Computed values

## isolated neutral Y–Cs diatomic system, different orbitals for different spins, lowest state found
scalar-relativistic r2SCAN results
difference between the numbers of majority- and minority-spin electrons at 0.9 Å: 0.00
difference between the numbers of majority- and minority-spin electrons at 1 Å: 2
difference between the numbers of majority- and minority-spin electrons at 1.1 Å: 2
difference between the numbers of majority- and minority-spin electrons at 1.2 Å: 0.00
difference between the numbers of majority- and minority-spin electrons at 1.3 Å: 2
difference between the numbers of majority- and minority-spin electrons at 1.4 Å: 4

## isolated neutral S–Nb diatomic system, different orbitals for different spins, lowest state found
scalar-relativistic r2SCAN results
difference between the numbers of majority- and minority-spin electrons at 2 Å: 3

## an isolated pair of neutral As and Ag atoms, lowest electronic state found, spin-unrestricted
scalar-relativistic r2SCAN results
remark: the basis may hold a barely bound electron too tightly; spin-contaminated, so the true ground state's may differ
difference between the numbers of majority- and minority-spin electrons at 0.35 Å: 0.00

## isolated neutral Al–Pd diatomic system, different orbitals for different spins, lowest state found
scalar-relativistic Hartree-Fock results
remark: unlike r2SCAN's
difference between the numbers of majority- and minority-spin electrons at 1 Å: 3

## isolated neutral Lu–W diatomic system, different orbitals for different spins, lowest state found
scalar-relativistic r2SCAN results
difference between the numbers of majority- and minority-spin electrons at 0.4 Å: 1
difference between the numbers of majority- and minority-spin electrons at 0.45 Å: 5
difference between the numbers of majority- and minority-spin electrons at 0.5 Å: 1
difference between the numbers of majority- and minority-spin electrons at 0.6 Å: 1
difference between the numbers of majority- and minority-spin electrons at 0.7 Å: 1
difference between the numbers of majority- and minority-spin electrons at 0.8 Å: 1

## isolated neutral Cu–Sb diatomic system, different orbitals for different spins, lowest state found
scalar-relativistic r2SCAN results
difference between the numbers of majority- and minority-spin electrons at 0.3 Å: 2
difference between the numbers of majority- and minority-spin electrons at 0.4 Å: 2
difference between the numbers of majority- and minority-spin electrons at 0.45 Å: 0.00
difference between the numbers of majority- and minority-spin electrons at 0.5 Å: 0.00
difference between the numbers of majority- and minority-spin electrons at 0.6 Å: 0.00
difference between the numbers of majority- and minority-spin electrons at 0.7 Å: 0.00

## an isolated pair of neutral Ga and Mo atoms, lowest electronic state found, spin-unrestricted
scalar-relativistic r2SCAN results
remark: spin-contaminated, so the true ground state's may differ
difference between the numbers of majority- and minority-spin electrons at 2.2 Å: 5
difference between the numbers of majority- and minority-spin electrons at 2.4 Å: 5

## an isolated pair of neutral Al and Ar atoms, lowest electronic state found, spin-unrestricted
scalar-relativistic Hartree-Fock results
remark: unlike r2SCAN's
difference between the numbers of majority- and minority-spin electrons at 0.4 Å: 3